Calculated properties

reaction Mo(Cp)* → Mo(cyclo[CCHCHCHCH])* + H* on Mo/Si-terminated tetragonal MoSi2(110) by optB88-vdW//rev-vdW-DF2 (remark: the same calculation in rev-vdW-DF2 missed its lab check) => activation barrier from the adsorbed reactant 0.90 eV
bond-breaking step Al(CH3)3* → Al(CH3)2* + CH3* on the Al/Cu-terminated (101) slab of θ-CuAl2 by rev-vdW-DF2 (remark: this method missed its lab check; it probably has a faster way to split) => activation barrier from the adsorbed reactant 0.02 eV, energy of the transition state relative to the gas-phase reactant -0.85 eV
reaction SiH3N(CH3)2* → N(CH3)2* + SiH3* on Si-terminated IrSi(011) (axes b < a < c) precovered with 5.1 F per nm², 1.57 nm² surface supercell by optB88-vdW//rev-vdW-DF2 (remark: the same calculation in rev-vdW-DF2 missed its lab check on clean surfaces' barriers; it may split as it lands; the surface itself rearranges; only an estimate, as no saddle converged) => activation barrier from the adsorbed reactant 0.95 eV
reaction Mo((CH3)3CN)2(N(CH3)2)2* → Mo((CH3)3CN)(N(CH3)2)2* + (CH3)3CN* on Mo(321) precovered with 7.8 H per nm², 1.67 nm² surface supercell by r2SCAN+rVV10//rev-vdW-DF2 (remark: the same calculation in rev-vdW-DF2 missed its lab check on clean surfaces' barriers) => activation barrier from the adsorbed reactant 0.22 eV, energy of the transition state relative to the gas-phase reactant -4.51 eV
the reaction Hf(CH3O)(CH3)* → Hf(CH3O)* + CH3* on Si-terminated HfSi(210) (axes b < c < a) by optB88-vdW//rev-vdW-DF2 (remark: the same calculation in rev-vdW-DF2 missed its lab check) => activation barrier from the adsorbed reactant 1.46 eV
CH3CH2OH* → CH3CHOH* + H* on Ru(0001) precovered with 11.8 F/nm², 1.02 nm² surface supercell by RPBE//rev-vdW-DF2 => activation barrier from the adsorbed reactant 2.31 eV
iodine transfer to the surface (TaI5* → TaI4* + I*) on Si-terminated TaSi2(10-12) with an initial Si adatom density of 11.8 nm⁻², 1.53 nm² surface supercell by optB88-vdW//rev-vdW-DF2 (remark: the same calculation in rev-vdW-DF2 missed its lab check on clean surfaces' barriers; an adsorbed state may be short-lived; the saddle has no imaginary mode on a rigid slab) => activation barrier from the adsorbed reactant 0.03 eV
reaction Al(CH3CH(CH2)CH3)(EtCp)* → Al(EtCp)* + CH3CH(CH2)CH3* on Al-terminated NiAl(100) by r2SCAN+rVV10//rev-vdW-DF2 (remark: the same calculation in rev-vdW-DF2 missed its lab check; an adsorbate's ring lies on the surface, and has nearly left its metal) => activation barrier from the adsorbed reactant 0.49 eV
the reaction HCOOH* → HCOO* + H* on Ir(211) precovered with 1.6 (MeCp) per nm², 1.82 nm² cell by RPBE//rev-vdW-DF2 => activation barrier from the adsorbed reactant 0.17 eV, reverse activation barrier from the separately adsorbed products 1.36 eV
dissociation of adsorbed dihydrido(cyclopentadienyl)aluminium into adsorbed AlH2 and adsorbed cyclopentadienyl on the (110) surface of Al/Ru-terminated RuAl by optB88-vdW//rev-vdW-DF2 (remark: the same calculation in rev-vdW-DF2 missed its lab check; an adsorbate's ring lies on the surface, and has nearly left its metal; only an estimate, as no saddle converged; further bonds break past the saddle) => activation barrier from the adsorbed reactant 0.79 eV
the reaction CH3CH(CH3)NCHCHNC(CH2)CH3* → CH3CH(CH3)NCH* + CH3C(CH2)NCH* on Ni/Si-terminated NiSi(010) (axes b < a < c) by optB88-vdW//rev-vdW-DF2 (remark: the same calculation in rev-vdW-DF2 missed its lab check; the saddle has no imaginary mode on a rigid slab) => activation barrier from the adsorbed reactant 1.39 eV, energy of the transition state relative to the gas-phase reactant -2.76 eV
the reaction AlH(CH3)2* → Al(CH3)2* + H* on Al/Sc-terminated Al3Sc(111) precovered with 2.5 acac per nm², 2.03 nm² cell, acac: acetylacetonate by r2SCAN+rVV10//rev-vdW-DF2 (remark: the same calculation in rev-vdW-DF2 missed its lab check on clean surfaces' barriers; the layer rearranges into a higher form than its reference, and a lower one may exist) => activation barrier from the adsorbed reactant 0.22 eV, reverse activation barrier from the separately adsorbed products 1.04 eV, energy of the transition state relative to the gas-phase reactant -1.04 eV
reaction Ni(tmeda)Cl* → Ni(tmeda)* + Cl* on Ni(111), tmeda: tetramethylethylenediamine by RPBE//rev-vdW-DF2 => activation barrier from the adsorbed reactant 0.04 eV
reaction Si2H6* → 2 SiH3* on Si-terminated PtSi(011) (axes b < a < c) precovered with 3.8 CH2CHCH2 per nm², 1.58 nm² surface supercell by rev-vdW-DF2 (remark: this method missed its lab check on clean surfaces' barriers; the barrier may be too high, as the path starts above the reactants' lowest state) => activation barrier from the adsorbed reactant 1.25 eV, reverse activation barrier from the separately adsorbed products 2.00 eV, energy of the transition state relative to the gas-phase reactant 0.87 eV, energy of the transition state less that on the clean surface, both relative to the gas 0.67 eV
splitting of CH2NCHCH* into CHCHN* and CH2* on the Ni2Al3(10-11) surface with aluminum as the outermost layer by optB88-vdW//rev-vdW-DF2 (remark: the same calculation in rev-vdW-DF2 missed its lab check) => activation barrier from the adsorbed reactant 1.13 eV
elementary step HCOOH* → HCOO* + H* on EtCp-covered Rh(211) (1.7 EtCp nm⁻²), 1.78 nm² surface supercell by rev-vdW-DF2 (remark: this method missed its lab check on clean surfaces' barriers) => activation barrier from the adsorbed reactant 0.25 eV, reverse activation barrier from the separately adsorbed products 1.16 eV